With DFT (PBEsol), we obtain for LaScAl<sub>2</sub>O<sub>6</sub> (space group Imm2, orthorhombic) a lattice constant a of 5.291 Å, a lattice constant b of 7.399 Å, a lattice constant c of 5.216 Å, a density of 5.429 g/cm³ and a mean distance to the nearest neighbour of 1.958 Å.

With PBE+U, we obtain for V<sub>2</sub>Ir<sub>2</sub>O<sub>7</sub> (space group Fd-3m, cubic) a lattice constant a of 9.791 Å.

With DFT (PBE), we obtain for Fe<sub>2</sub>CoMn (space group R3m, rhombohedral) (ε<sub>biax</sub> = -0.5% in the (0001) plane) (remark: doubtful) a lattice constant a of 2.473 Å, a lattice constant c of 24.48 Å, a density of 8.668 g/cm³, a mean distance to the nearest neighbour of 2.454 Å, a shortest distance from Mn to its first shell of neighbours of 2.435 Å and a longest distance from Mn to its first shell of neighbours of 2.486 Å.

Calculations on La<sub>4</sub>MnFeO<sub>8</sub> (space group Cmmm, orthorhombic) with PBE+U yield a lattice constant a of 5.614 Å, a lattice constant b of 12.59 Å and a lattice constant c of 5.751 Å.

With DFT-LDA, we obtain for InGaAsSb (space group R3m) (+3% biaxial strain in the (0001) plane) a lattice constant a of 4.397 Å, a lattice constant c of 20.78 Å, a density of 5.460 g/cm³, a mean distance to the nearest neighbour of 2.617 Å, a shortest distance from As to its first shell of neighbours of 2.613 Å and a longest distance from As to its first shell of neighbours of 2.618 Å.

Calculations on Li<sub>4</sub>Sc<sub>3</sub>Mn<sub>3</sub>O<sub>12</sub> (space group F222, orthorhombic) with PBE+U yield a lattice constant a of 5.735 Å, a lattice constant b of 9.493 Å and a lattice constant c of 17.23 Å.

With r2SCAN meta-GGA, we obtain for InGa<sub>3</sub>Al<sub>4</sub>N<sub>8</sub> (space group Cm, monoclinic) (ε_[001] = +1.5%, uniaxial) a lattice constant a of 21.34 Å, a lattice constant b of 3.170 Å, a lattice constant c of 5.625 Å, a density of 4.922 g/cm³, a mean distance to the nearest neighbour of 1.917 Å and a shortest distance from N to its first shell of neighbours of 1.834 Å.

With DFT (PBEsol), we obtain for a two-dimensional (2D) nanosheet of HfTi<sub>2</sub>Se<sub>6</sub> a lattice constant a of 6.152 Å, a mean distance to the nearest neighbour of 2.561 Å, a height between the outermost atoms of 3.123 Å, a shortest distance from Hf to its first shell of neighbours of 2.630 Å and a longest distance from Hf to its first shell of neighbours of 2.630 Å.

With PBE+D3(BJ), we obtain for AlVAs2I2 (space group Amm2) (+3% uniaxial strain along [100]) a lattice constant a of 12.55 Å, a lattice constant b of 3.835 Å, a lattice constant c of 6.443 Å, a density of 5.156 g/cm³, a mean distance to the nearest neighbour of 2.679 Å and a shortest distance from Al to its first shell of neighbours of 2.547 Å.

With DFT (PBEsol), we obtain for HfNbP<sub>2</sub> (space group P-6m2, hexagonal) (ε_[1-100] = -0.75%, uniaxial) a lattice constant a of 3.572 Å, a lattice constant c of 11.98 Å, a density of 8.324 g/cm³, a mean distance to the nearest neighbour of 2.510 Å, a shortest distance from P to its first shell of neighbours of 2.455 Å and a longest distance from P to its first shell of neighbours of 2.651 Å.

With DFT (PBE), we obtain for TaMo (space group Cmmm, orthorhombic) (ε<sub>biax</sub> = +0.75% in the (100) plane) a lattice constant a of 3.217 Å, a lattice constant b of 4.695 Å, a lattice constant c of 4.514 Å, a density of 13.49 g/cm³, a mean distance to the nearest neighbour of 2.772 Å and a shortest distance from Mo to its first shell of neighbours of 2.772 Å.

With DFT (PBE), we obtain for Sm<sub>4</sub>Mn<sub>3</sub>Sb<sub>8</sub> (space group I-42m, tetragonal) a lattice constant a of 6.148 Å and a lattice constant c of 20.60 Å.

Calculations on Na<sub>2</sub>MgCoF<sub>7</sub> (space group Imma, orthorhombic) with PBE+U yield a lattice constant a of 7.253 Å, a lattice constant b of 10.34 Å and a lattice constant c of 7.463 Å.

With r2SCAN meta-GGA, we obtain for InLiS (space group C2/m) (at 4 GPa) a lattice constant a of 6.384 Å, a lattice constant b of 8.188 Å, a lattice constant c of 10.21 Å, a density of 3.833 g/cm³, a mean distance to the nearest neighbour of 2.346 Å and a mean distance from the S site to its first shell of neighbours of 2.294 Å.

Calculations on Pt7NiGeSi7 (space group Pm) with DFT (PBE) yield a lattice constant a of 8.218 Å, a lattice constant b of 3.606 Å, a lattice constant c of 8.222 Å, a density of 11.57 g/cm³, a mean distance to the nearest neighbour of 2.413 Å and a β of the conventional cell of 93.61 °.

With DFT (PBEsol), we obtain for RuCoAl (space group Cmcm, orthorhombic) (ε<sub>biax</sub> = +1% in the (001) plane) a lattice constant a of 4.219 Å, a lattice constant b of 8.554 Å, a lattice constant c of 4.214 Å, a density of 8.166 g/cm³, a mean distance to the nearest neighbour of 2.444 Å and a shortest distance from Ru to its first shell of neighbours of 2.466 Å.

With DFT (PBEsol), we obtain for Hf<sub>2</sub>ZrNbO<sub>8</sub> (space group Pmm2, orthorhombic) (ε_[001] = +1.2%, uniaxial) a lattice constant a of 3.551 Å, a lattice constant b of 3.551 Å, a lattice constant c of 10.31 Å, a density of 8.543 g/cm³, a mean distance to the nearest neighbour of 2.052 Å and a shortest distance from Zr to its first shell of neighbours of 2.065 Å.

Calculations on aluminum arsenide with DFT (PBE) yield a lattice constant a of 5.732 Å, a density of 3.594 g/cm³, a mean distance to the nearest neighbour of 2.482 Å and a shortest distance from Al to another atom of 2.482 Å. Experimentally, it has a = 5.66 Å (298 K) and a density of 3.79 g/cm³ (298 K).

Calculations on Sn<sub>3</sub>Ge<sub>5</sub> (space group P3m1, trigonal) (ε_[11-20] = +2.25%, uniaxial) with DFT (PBEsol) yield a lattice constant a of 4.223 Å, a lattice constant c of 13.96 Å, a density of 5.455 g/cm³, a mean distance to the nearest neighbour of 2.573 Å, a shortest distance from Ge to its first shell of neighbours of 2.500 Å and a longest distance from Ge to its first shell of neighbours of 2.646 Å.

Calculations on tantalum pentoxide (space group Pmmn, orthorhombic) (ε_[001] = -1.5%, uniaxial) with DFT (PBEsol) yield a lattice constant a of 3.853 Å, a lattice constant b of 13.02 Å, a lattice constant c of 3.809 Å, a density of 7.681 g/cm³, a mean distance to the nearest neighbour of 1.929 Å and a shortest distance from Ta to its first shell of neighbours of 1.905 Å. Experimentally, unstrained Ta2O5 (phase not stated) has a density of 8.2 g/cm³ (printed as specific gravity).

With PBE+D3(BJ), we obtain for 1T-TiTe2 (space group P-3m1) (at 2 GPa) a lattice constant a of 3.650 Å, a lattice constant c of 6.265 Å, a density of 6.962 g/cm³, a mean distance to the nearest neighbour of 2.729 Å, a shortest distance from Te to its first shell of neighbours of 2.729 Å and a longest distance from Te to its first shell of neighbours of 2.729 Å. Measurements on TiTe2 (CdI2 type, P-3m1) at ambient pressure find a density of 6.26 g/cm³ (X-ray diffraction). Measurements on TiTe2 (hexagonal, P-3m1) at ambient pressure find a = 3.77, c = 6.49 Å.

Calculations on Tm3FeB5C2 (space group Cmcm) with DFT (PBE) yield a lattice constant a of 3.400 Å, a lattice constant b of 15.10 Å and a lattice constant c of 9.414 Å.

Calculations on layered LiTiO<sub>2</sub> (space group R-3m, rhombohedral) with DFT (PBEsol) yield a lattice constant a of 2.878 Å, a lattice constant c of 14.82 Å, a density of 4.070 g/cm³, a mean distance to the nearest neighbour of 2.055 Å, a shortest distance from O to its first shell of neighbours of 2.040 Å and a longest distance from O to its first shell of neighbours of 2.101 Å. In experiments on LiTiO2 (Fm-3m), the density is 3.8 g/cm³ (powder, cubic, disordered Li and Ti).

Calculations on a two-dimensional (2D) nanosheet of molybdenum ditelluride with DFT (PBEsol) yield a lattice constant a of 3.490 Å, a mean distance to the nearest neighbour of 2.706 Å, a height between the outermost atoms of 3.612 Å, a shortest distance from Te to its first shell of neighbours of 2.706 Å and a longest distance from Te to its first shell of neighbours of 2.706 Å.